Relaxed structures from a DFT study of an O vacancy near the interface of Al2O3 on Si(001)

They can include metastable forms and reference structures, such as a clean host or a free molecule. Learned potentials proposed many of the starting structures, and made any amorphous part.

A periodic cell (Al54H4O92Si104), relaxed in r2SCAN:
254
Lattice="10.8885 0 0 0 10.8885 0 0.0498 0.3116 31.9149" pbc="T T T"
O 9.704 1.715 0.027
O 1.44 4.229 0.076
Si 3.006 8.242 0.251
Si 8.345 2.592 0.536
Si 0.24 5.309 0.519
Si 5.148 5.873 0.523
Si 5.978 10.467 0.534
Si 10.71 0.464 0.595
Si 7.711 8.796 0.634
Si 2.545 3.17 0.726
Si 1.405 7.045 1.664
Si 6.839 1.383 1.844
Si 9.521 4.208 1.845
Si 6.784 6.995 1.82
Si 4.143 9.659 1.791
Si 9.494 9.742 1.83
Si 1.374 1.564 1.971
Si 4.095 4.348 1.975
Si 0.032 8.342 3.092
Si 2.803 0.156 3.175
Si 5.492 2.86 3.157
Si 8.182 5.625 3.15
Si 2.686 5.723 3.232
Si 5.42 8.303 3.249
Si 8.194 0.159 3.311
Si 10.85 2.899 3.299
Si 6.837 4.245 4.532
Si 9.557 6.991 4.513
Si 1.39 9.688 4.511
Si 4.125 1.534 4.559
Si 1.353 4.303 4.582
Si 4.071 6.989 4.631
Si 6.806 9.664 4.609
Si 9.535 1.53 4.659
Si 0.047 0.149 5.927
Si 2.738 2.904 5.905
Si 5.463 5.594 5.915
Si 10.89 5.647 5.942
Si 8.197 8.315 5.933
Si 5.465 0.175 5.954
Si 8.169 2.915 5.965
Si 2.72 8.361 5.951
Si 1.39 1.529 7.292
Si 6.823 1.538 7.327
Si 4.104 4.246 7.282
Si 9.544 4.272 7.314
Si 1.375 6.991 7.317
Si 6.829 6.951 7.295
Si 4.091 9.705 7.315
Si 9.564 9.691 7.288
Si 2.735 0.17 8.677
Si 8.214 0.167 8.663
Si 0.016 2.885 8.66
Si 5.452 2.907 8.666
Si 2.757 5.611 8.653
Si 8.188 5.616 8.683
Si 5.468 8.328 8.658
Si 0.02 8.352 8.674
Si 4.102 1.533 10.015
Si 1.387 4.25 10.01
Si 6.83 4.249 10.039
Si 4.121 6.957 10.041
Si 9.548 7.004 10.029
Si 6.849 9.687 10.018
Si 9.555 1.525 10.063
Si 1.372 9.699 10.059
Si 5.504 0.198 11.347
Si 2.73 2.869 11.371
Si 8.16 2.877 11.419
Si 0.028 5.635 11.351
Si 5.521 5.628 11.423
Si 2.744 8.315 11.394
Si 8.196 8.34 11.422
Si 10.903 0.159 11.456
Si 4.15 4.194 12.683
Si 9.526 4.309 12.695
Si 4.167 9.705 12.66
Si 1.392 1.535 12.796
Si 6.816 1.5 12.824
Si 1.37 6.951 12.767
Si 6.891 6.982 12.841
Si 9.51 9.697 12.84
Si 10.833 2.958 14.046
Si 2.813 5.538 14
Si 5.517 8.439 14.093
Si 2.842 11.007 14.06
Si 5.436 2.876 14.162
Si 8.262 5.588 14.223
Si 10.869 8.291 14.162
Si 8.14 0.164 14.267
Si 4.141 6.99 15.258
Si 1.436 4.202 15.358
Si 1.426 9.686 15.373
Si 9.491 1.674 15.514
Si 6.816 4.208 15.536
Si 4.094 1.483 15.568
Si 9.594 6.953 15.688
Si 6.765 9.691 15.717
Si 0.446 0.617 16.42
Si 2.145 2.292 16.573
Si 5.683 5.924 16.644
Si 2.666 8.149 16.625
Si 0.517 5.809 16.76
Si 7.951 2.742 17.042
Si 7.977 8.113 17.042
Si 5.595 0.436 17.1
O 1.57 7.024 17.175
O 6.852 6.914 17.302
O 6.973 1.388 17.52
H 4.881 5.389 17.763
O 3.592 8.731 17.804
H 0.136 0.351 17.856
O 2.158 2.361 18.244
O 0.44 5.037 18.208
O 8.524 8.761 18.418
O 8.285 3.361 18.475
O 5.204 0.373 18.741
Al 1.636 0.853 19.307
Al 1.059 3.62 19.27
O 1.504 10.032 19.289
Al 7.044 0.895 19.41
Al 3.753 8.274 19.46
O 8.805 0.623 19.634
O 2.505 4.666 19.608
O 5.46 7.637 19.586
Al 1.172 6.057 19.739
O 0.381 2.035 19.789
O 5.447 4.705 19.821
O 7.943 5.631 19.863
Al 6.278 6.172 20.006
O 2.267 7.476 20.006
Al 8.67 9.654 19.956
Al 7.641 3.784 20.147
O 10.703 7.228 20.099
O 6.596 2.296 20.327
O 6.919 10.178 20.325
Al 0.873 8.79 20.369
Al 4.482 11.081 20.436
O 2.934 1.034 20.516
Al 3.928 4.428 20.564
O 0.27 4.692 20.567
Al 9.846 1.581 20.704
Al 9.128 6.666 20.704
O 4.308 9.387 20.73
O 10.196 9.668 20.851
Al 6.06 8.71 20.99
O 8.105 8.141 21.107
O 9.078 3.136 21.173
O 4.167 3.038 21.614
O 6.133 6.651 21.766
O 5.243 0.729 21.962
O 3.442 5.506 21.997
Al 2.883 1.88 22.075
Al 5.873 2.496 22.069
O 6.947 4.065 22.063
Al 10.421 4.494 22.129
O 1.41 9.194 22.119
O 10.557 0.936 22.196
O 9.076 5.727 22.242
O 1.587 3.116 22.364
Al 10.696 10.014 22.584
Al 4.683 6.486 22.732
O 6.275 9.15 22.766
O 7.39 1.673 22.927
Al 8.214 8.464 22.924
Al 8.345 3.127 22.983
Al 2.206 4.658 22.965
O 0.751 5.616 23.009
Al 6.708 10.934 22.986
Al 7.243 5.586 23.104
O 10.005 8.276 23.192
O 2.17 0.903 23.341
O 4.024 7.975 23.29
O 10.099 3.255 23.432
Al 2.44 8.737 23.423
O 8.399 10.212 23.404
Al 0.518 1.962 23.459
Al 10.913 6.957 23.944
O 5.266 2.722 23.952
O 5.508 5.586 23.967
O 7.642 7.163 23.988
O 7.932 4.338 24.334
Al 4.968 9.18 24.336
O 3.006 4.141 24.437
O 0.046 10.591 24.375
O 5.709 10.821 24.533
O 1.498 7.769 24.561
Al 4.778 4.219 24.685
O 3.15 9.721 24.767
Al 9.279 10.373 24.964
Al 1.963 0.373 25.116
Al 5.006 1.415 25.071
O 0.996 2.097 25.259
O 10.257 6.033 25.295
Al 8.859 5.005 25.636
O 3.381 1.521 25.674
Al 7.399 7.668 25.674
Al 2.345 3.099 25.837
O 5.711 8.335 25.752
O 8.622 8.954 25.832
O 8.605 0.529 26.246
Al 1.981 8.434 26.193
O 5.9 2.032 26.493
O 4.596 4.417 26.458
O 7.77 6.123 26.507
O 1.914 4.865 26.601
O 1.487 10.168 26.629
O 9.896 4.131 26.817
Al 0.304 5.654 26.834
O 3.477 7.483 26.857
O 0.731 7.417 27.019
Al 7.35 1.329 27.131
Al 3.465 5.722 27.065
Al 5.201 8.125 27.548
Al 8.273 9.726 27.463
Al 4.826 2.928 27.63
O 2.886 2.928 27.705
O 7.183 8.325 27.821
Al 9.777 2.807 27.975
O 9.922 9.681 28.141
O 8.034 2.545 28.163
Al 7.655 6.618 28.243
Al 0.668 10.582 28.232
O 6.951 10.843 28.16
O 5.668 6.558 28.334
O 10.81 1.403 28.407
Al 10.726 8.09 28.382
O 0.529 5.276 28.632
O 9.451 6.958 28.652
O 4.468 9.353 28.738
O 4.597 1.439 28.765
Al 1.944 4.259 28.757
O 3.371 5.314 28.846
O 5.699 3.809 28.9
Al 2.877 1.707 29.031
O 1.2 8.885 29.123
O 2.253 11.028 29.105
Al 5.474 10.82 29.173
O 8.028 5.19 29.263
Al 7.373 3.596 29.486
Al 5.05 5.368 29.454
O 9.978 3.471 29.632
Al 9.857 5.375 29.593
Al 2.768 9.415 29.72
O 1.739 2.835 29.848
Al 0.103 2.081 30.172
O 5.676 10.947 30.868
O 0.47 0.543 31.012
O 7.542 3.132 31.114
O 5.61 5.457 31.059
O 10.375 6.041 31.11
H 8.132 8.746 31.143
H 3.413 2.822 31.576
O 4.148 7.328 31.908

A periodic cell (Al54H4O92Si104), relaxed in r2SCAN:
254
Lattice="10.8885 0 0 0 10.8885 0 0.0498 0.3116 31.9149" pbc="T T T"
O 1.413 4.243 0.032
Si 8.364 2.547 0.509
Si 0.206 5.307 0.515
Si 4.995 5.999 0.476
Si 2.842 8.33 0.479
Si 5.943 10.453 0.474
Si 7.679 8.79 0.623
Si 10.693 0.422 0.718
Si 2.52 3.199 0.716
Si 6.82 1.359 1.813
Si 9.511 4.173 1.838
Si 1.335 7.004 1.774
Si 6.712 7.008 1.799
Si 4.152 9.689 1.858
Si 9.434 9.708 1.884
Si 1.369 1.591 1.997
Si 4.05 4.399 1.961
Si 5.467 2.877 3.114
Si 8.128 5.605 3.111
Si 2.783 0.169 3.21
Si 10.864 8.325 3.159
Si 8.142 0.158 3.334
Si 10.82 2.893 3.328
Si 2.644 5.698 3.291
Si 5.413 8.312 3.287
Si 6.803 4.238 4.522
Si 9.489 6.962 4.528
Si 1.36 9.689 4.534
Si 4.111 1.559 4.561
Si 1.321 4.282 4.628
Si 4.045 6.99 4.65
Si 9.501 1.519 4.675
Si 6.781 9.659 4.65
Si 0.015 0.143 5.947
Si 2.716 2.893 5.934
Si 5.437 5.587 5.921
Si 5.433 0.182 5.966
Si 8.134 2.913 5.968
Si 10.845 5.636 5.959
Si 8.165 8.3 5.962
Si 2.691 8.359 5.969
Si 1.365 1.516 7.311
Si 6.797 1.536 7.338
Si 4.081 4.243 7.297
Si 9.508 4.26 7.329
Si 6.795 6.938 7.314
Si 1.342 6.984 7.325
Si 4.062 9.705 7.327
Si 9.54 9.677 7.306
Si 2.707 0.16 8.695
Si 8.187 0.158 8.67
Si 5.427 2.902 8.68
Si 10.877 2.876 8.67
Si 2.728 5.605 8.66
Si 8.159 5.607 8.699
Si 5.437 8.323 8.668
Si 10.885 8.343 8.69
Si 4.079 1.524 10.024
Si 1.362 4.241 10.017
Si 4.093 6.95 10.049
Si 9.523 6.992 10.04
Si 6.825 9.678 10.025
Si 9.531 1.513 10.071
Si 6.805 4.239 10.054
Si 1.348 9.687 10.075
Si 5.483 0.188 11.353
Si 2.707 2.86 11.376
Si 8.139 2.865 11.426
Si 5.496 5.621 11.43
Si 10.893 5.624 11.36
Si 2.72 8.303 11.404
Si 8.173 8.331 11.429
Si 10.88 0.148 11.465
Si 4.128 4.182 12.686
Si 9.506 4.295 12.701
Si 4.147 9.691 12.663
Si 1.373 1.524 12.801
Si 6.798 1.488 12.829
Si 1.348 6.939 12.774
Si 6.87 6.971 12.847
Si 9.49 9.684 12.847
Si 2.791 5.525 14.003
Si 10.816 2.947 14.051
Si 5.498 8.428 14.096
Si 2.824 10.993 14.058
Si 5.418 2.866 14.162
Si 8.242 5.575 14.226
Si 10.85 8.279 14.168
Si 8.122 0.151 14.271
Si 4.124 6.975 15.255
Si 1.42 4.189 15.363
Si 1.412 9.675 15.376
Si 9.477 1.66 15.516
Si 6.798 4.194 15.538
Si 4.082 1.467 15.56
Si 9.578 6.935 15.689
Si 6.747 9.678 15.717
Si 0.434 0.606 16.422
Si 2.141 2.278 16.57
Si 5.661 5.908 16.646
Si 2.655 8.138 16.623
Si 0.505 5.798 16.766
Si 7.938 2.729 17.04
Si 7.959 8.095 17.033
Si 5.583 0.425 17.099
O 1.555 7.016 17.171
O 6.833 6.9 17.292
O 6.96 1.376 17.512
H 4.858 5.377 17.765
O 3.597 8.71 17.794
H 0.123 0.325 17.853
O 2.193 2.347 18.236
O 0.438 5.024 18.211
O 8.513 8.747 18.401
O 8.281 3.349 18.468
O 5.195 0.361 18.738
Al 1.636 0.844 19.296
Al 1.08 3.614 19.258
O 1.516 10.022 19.276
Al 7.038 0.878 19.409
Al 3.759 8.259 19.453
O 8.801 0.605 19.608
O 2.527 4.66 19.585
O 5.462 7.617 19.588
O 0.368 2.037 19.716
Al 1.186 6.042 19.744
O 5.456 4.689 19.818
O 7.947 5.616 19.858
Al 8.666 9.632 19.94
Al 6.285 6.157 20.021
O 2.274 7.465 19.997
Al 7.639 3.774 20.144
O 10.714 7.202 20.089
O 6.598 2.283 20.319
O 6.922 10.159 20.32
Al 0.883 8.773 20.355
Al 4.465 11.075 20.43
O 2.922 1.035 20.514
Al 3.936 4.419 20.564
O 0.311 4.673 20.582
Al 9.848 1.585 20.65
Al 9.143 6.636 20.702
O 4.307 9.379 20.715
O 10.199 9.63 20.813
Al 6.054 8.696 20.983
O 8.107 8.112 21.093
O 9.087 3.127 21.157
O 4.17 3.03 21.62
O 6.129 6.624 21.776
O 5.248 0.718 21.941
O 3.437 5.491 21.993
O 10.613 0.92 22.088
Al 2.868 1.888 22.069
Al 5.878 2.485 22.068
O 6.952 4.05 22.056
Al 10.45 4.45 22.141
O 1.414 9.191 22.11
O 9.101 5.691 22.23
O 1.568 3.096 22.372
Al 10.686 10.013 22.533
Al 4.68 6.46 22.749
O 6.261 9.129 22.75
O 7.397 1.657 22.907
Al 8.234 8.44 22.902
Al 6.705 10.92 22.938
Al 8.355 3.108 22.969
Al 2.203 4.636 22.965
O 0.748 5.597 23.051
Al 7.252 5.566 23.104
O 10.025 8.279 23.177
O 2.214 0.882 23.338
O 4.012 7.957 23.273
O 8.398 10.207 23.299
O 10.104 3.184 23.433
Al 2.448 8.75 23.423
Al 0.489 1.848 23.484
O 5.308 2.706 23.964
O 5.515 5.555 23.979
Al 0.041 6.971 23.96
O 7.683 7.137 23.965
O 7.978 4.329 24.312
Al 5.006 9.16 24.295
O 10.86 10.729 24.28
O 3.019 4.114 24.416
O 5.747 10.81 24.513
O 1.489 7.818 24.587
Al 4.778 4.188 24.697
O 3.204 9.731 24.754
Al 9.228 10.436 24.872
Al 2.108 0.416 25.1
Al 5.072 1.401 25.09
O 1.048 2.061 25.275
O 10.282 6.118 25.361
Al 8.906 5.016 25.606
O 3.446 1.553 25.705
Al 7.446 7.656 25.659
O 5.755 8.274 25.654
O 8.626 9.004 25.732
Al 2.337 3.142 25.846
O 8.623 0.577 26.196
Al 2.042 8.427 26.209
O 7.761 6.067 26.45
O 5.909 1.993 26.548
O 4.518 4.318 26.475
O 1.878 4.89 26.532
O 1.486 10.203 26.526
O 9.913 4.171 26.822
O 3.51 7.413 26.755
Al 0.318 5.715 26.912
Al 3.413 5.679 27.051
Al 7.392 1.337 27.15
O 0.839 7.486 27.185
Al 5.222 8.082 27.419
Al 8.285 9.717 27.39
Al 4.755 2.844 27.659
O 2.749 2.871 27.741
O 7.288 8.261 27.69
Al 0.503 10.757 27.904
Al 9.738 2.904 27.999
O 9.974 9.673 28.026
O 8.016 2.603 28.157
Al 7.652 6.561 28.174
O 7.085 10.861 28.203
O 5.694 6.515 28.256
O 10.692 1.448 28.399
O 4.71 9.394 28.386
O 9.477 6.854 28.539
Al 10.703 8.08 28.511
O 4.474 1.342 28.744
O 0.554 5.201 28.681
O 3.345 5.258 28.832
O 5.633 3.757 28.937
Al 1.941 4.169 28.885
Al 2.751 1.526 28.971
Al 5.484 10.739 29.088
O 1.915 10.891 29.075
O 7.991 5.185 29.284
Al 5.028 5.378 29.401
Al 7.317 3.595 29.488
Al 9.841 5.362 29.605
O 9.958 3.471 29.682
O 1.698 2.677 29.921
O 0.708 8.583 29.852
Al 10.911 2.035 30.214
Al 1.581 9.84 30.551
O 5.661 10.92 30.814
O 5.485 5.574 31.03
O 0.511 0.377 31.126
O 7.543 3.107 31.108
O 10.285 6.022 31.143
H 8.152 8.733 31.151
H 3.405 2.848 31.589
O 9.79 1.934 31.855
O 3.974 7.463 31.897

A periodic cell (Al54H4O92Si104, charge +1, net moment 1 μB), relaxed in r2SCAN:
254
Lattice="10.8885 0 0 0 10.8885 0 0.0498 0.3116 31.9149" pbc="T T T"
O 1.418 4.248 0.03
Si 8.367 2.549 0.505
Si 0.209 5.31 0.51
Si 4.997 6 0.471
Si 2.844 8.335 0.468
Si 5.945 10.454 0.469
Si 7.682 8.791 0.615
Si 10.694 0.423 0.712
Si 2.523 3.202 0.708
Si 6.822 1.36 1.808
Si 9.515 4.175 1.833
Si 1.338 7.008 1.765
Si 6.713 7.01 1.792
Si 4.153 9.69 1.851
Si 9.434 9.709 1.879
Si 1.371 1.594 1.99
Si 4.05 4.402 1.957
Si 5.468 2.878 3.107
Si 8.129 5.607 3.103
Si 2.785 0.171 3.202
Si 10.865 8.326 3.152
Si 8.142 0.159 3.328
Si 10.823 2.895 3.322
Si 2.643 5.702 3.285
Si 5.414 8.313 3.281
Si 6.804 4.24 4.511
Si 9.49 6.963 4.518
Si 1.361 9.691 4.523
Si 4.112 1.56 4.552
Si 1.322 4.285 4.619
Si 4.045 6.992 4.641
Si 6.782 9.66 4.642
Si 9.502 1.52 4.665
Si 0.016 0.143 5.94
Si 2.717 2.895 5.927
Si 5.438 5.588 5.914
Si 5.432 0.184 5.96
Si 8.135 2.914 5.96
Si 10.845 5.638 5.954
Si 8.166 8.301 5.956
Si 2.691 8.362 5.963
Si 1.365 1.517 7.298
Si 6.798 1.537 7.326
Si 4.082 4.245 7.287
Si 9.508 4.261 7.319
Si 6.795 6.939 7.303
Si 1.342 6.986 7.315
Si 4.062 9.707 7.318
Si 9.541 9.677 7.296
Si 2.705 0.162 8.692
Si 8.186 0.16 8.665
Si 5.428 2.902 8.675
Si 10.877 2.876 8.666
Si 2.728 5.607 8.656
Si 8.156 5.608 8.696
Si 5.438 8.323 8.664
Si 10.885 8.343 8.687
Si 4.08 1.525 10.014
Si 1.362 4.241 10.006
Si 6.804 4.238 10.045
Si 4.093 6.95 10.039
Si 9.522 6.992 10.03
Si 6.826 9.678 10.015
Si 9.531 1.513 10.06
Si 1.348 9.688 10.066
Si 5.482 0.188 11.352
Si 2.706 2.861 11.377
Si 8.139 2.865 11.427
Si 5.491 5.619 11.433
Si 10.892 5.621 11.357
Si 2.722 8.304 11.405
Si 8.173 8.332 11.43
Si 10.877 0.148 11.464
Si 4.128 4.178 12.686
Si 9.506 4.293 12.695
Si 4.148 9.692 12.658
Si 1.371 1.522 12.792
Si 6.795 1.489 12.821
Si 1.346 6.937 12.764
Si 6.869 6.967 12.838
Si 9.488 9.688 12.842
Si 2.784 5.524 14.013
Si 10.811 2.943 14.057
Si 5.498 8.43 14.103
Si 2.824 10.994 14.061
Si 5.416 2.864 14.174
Si 8.24 5.572 14.229
Si 10.85 8.276 14.168
Si 8.116 0.152 14.274
Si 4.13 6.967 15.249
Si 1.42 4.176 15.364
Si 1.409 9.675 15.365
Si 9.471 1.654 15.513
Si 6.801 4.191 15.536
Si 4.078 1.463 15.562
Si 9.578 6.933 15.678
Si 6.745 9.683 15.715
Si 0.42 0.59 16.433
Si 2.132 2.265 16.586
Si 2.658 8.139 16.626
Si 5.661 5.905 16.655
Si 0.506 5.794 16.773
Si 7.963 8.097 17.037
Si 5.577 0.427 17.119
Si 7.936 2.724 17.056
O 1.554 7.016 17.141
O 6.836 6.904 17.269
O 6.952 1.378 17.515
H 4.866 5.37 17.776
O 3.602 8.707 17.79
H 0.089 0.291 17.852
O 2.199 2.337 18.242
O 0.441 5.023 18.21
O 8.522 8.748 18.394
O 8.288 3.352 18.472
O 5.183 0.36 18.745
Al 1.635 0.84 19.317
Al 1.069 3.613 19.273
O 1.516 10.019 19.263
Al 7.035 0.87 19.432
Al 3.767 8.25 19.454
O 8.796 0.601 19.61
O 2.515 4.654 19.597
O 5.47 7.613 19.575
O 0.358 2.032 19.701
O 5.437 4.694 19.816
Al 1.185 6.037 19.772
O 7.943 5.612 19.862
Al 8.666 9.624 19.946
Al 6.278 6.15 20.036
O 2.275 7.462 19.986
O 10.715 7.199 20.095
Al 7.647 3.772 20.162
O 6.596 2.288 20.319
O 6.919 10.144 20.309
Al 0.885 8.774 20.356
Al 4.455 11.066 20.448
O 2.913 1.029 20.532
Al 3.928 4.417 20.577
O 0.29 4.67 20.581
Al 9.846 1.58 20.653
Al 9.146 6.625 20.715
O 4.307 9.368 20.716
O 10.201 9.629 20.806
Al 6.056 8.682 20.991
O 8.112 8.106 21.094
O 9.088 3.119 21.164
O 4.165 3.025 21.626
O 6.119 6.638 21.777
O 5.258 0.713 21.939
O 3.432 5.492 22
O 10.63 0.916 22.074
Al 2.852 1.898 22.081
Al 5.876 2.485 22.076
O 6.952 4.053 22.056
O 1.416 9.195 22.108
Al 10.46 4.435 22.158
O 9.103 5.679 22.238
O 1.555 3.106 22.372
Al 10.682 10.013 22.53
Al 4.675 6.462 22.757
O 6.265 9.129 22.752
O 7.397 1.657 22.907
Al 8.235 8.44 22.907
Al 6.707 10.918 22.943
Al 8.354 3.106 22.98
Al 2.201 4.637 22.979
O 0.748 5.6 23.054
Al 7.254 5.563 23.116
O 10.028 8.282 23.176
O 4.011 7.961 23.276
O 8.401 10.21 23.29
O 2.214 0.887 23.35
O 10.101 3.167 23.447
Al 2.45 8.76 23.426
Al 0.473 1.817 23.511
O 5.313 2.708 23.964
O 5.516 5.553 23.978
Al 0.043 6.976 23.965
O 7.685 7.136 23.967
O 7.978 4.327 24.318
Al 5.008 9.163 24.3
O 10.841 10.759 24.269
O 3.023 4.109 24.42
O 5.756 10.811 24.517
O 1.488 7.83 24.589
Al 4.781 4.187 24.703
O 3.215 9.742 24.752
Al 9.218 10.446 24.87
Al 2.137 0.425 25.114
Al 5.087 1.405 25.095
O 1.057 2.055 25.292
O 10.283 6.121 25.364
Al 8.907 5.019 25.611
O 3.463 1.562 25.715
Al 7.447 7.659 25.664
O 5.755 8.273 25.655
O 8.624 9.01 25.727
Al 2.34 3.147 25.857
O 8.624 0.582 26.199
Al 2.041 8.426 26.216
O 4.518 4.321 26.479
O 1.879 4.895 26.534
O 7.76 6.069 26.451
O 1.489 10.206 26.518
O 5.918 2.001 26.551
O 9.915 4.176 26.826
O 3.511 7.415 26.756
Al 0.318 5.718 26.918
Al 3.413 5.683 27.055
Al 7.397 1.34 27.158
O 0.841 7.49 27.191
Al 5.222 8.084 27.42
Al 8.288 9.72 27.389
Al 4.756 2.845 27.66
O 2.748 2.874 27.746
O 7.292 8.263 27.688
Al 0.501 10.767 27.89
Al 9.74 2.911 28.002
O 9.979 9.676 28.025
O 8.019 2.606 28.164
Al 7.653 6.563 28.175
O 7.087 10.862 28.205
O 5.696 6.519 28.259
O 10.695 1.455 28.397
O 4.709 9.394 28.387
O 9.478 6.856 28.539
Al 10.703 8.083 28.517
O 4.474 1.341 28.743
O 0.556 5.202 28.687
O 3.346 5.261 28.836
O 5.633 3.757 28.94
Al 1.943 4.17 28.89
Al 2.751 1.525 28.97
Al 5.484 10.74 29.085
O 1.91 10.89 29.069
O 7.992 5.188 29.288
Al 5.03 5.378 29.399
Al 7.316 3.599 29.49
Al 9.841 5.364 29.605
O 9.96 3.474 29.688
O 1.702 2.676 29.927
O 0.699 8.573 29.869
Al 10.914 2.037 30.209
Al 1.577 9.841 30.541
O 5.659 10.922 30.812
O 5.487 5.572 31.031
O 0.512 0.378 31.125
O 7.54 3.111 31.112
O 10.279 6.024 31.146
H 8.158 8.731 31.146
H 3.414 2.851 31.588
O 9.79 1.934 31.857
O 3.977 7.465 31.898
